Computed values

CsK3Ag2Bi2 [Pm]
functional: HSE06
remark: doubtful: it includes the strain energy of another functional's geometry
excess enthalpy over a mechanical mixture of Cmcm K2AgBi and Cmcm Cs2AgBi: 9.257 meV atom⁻¹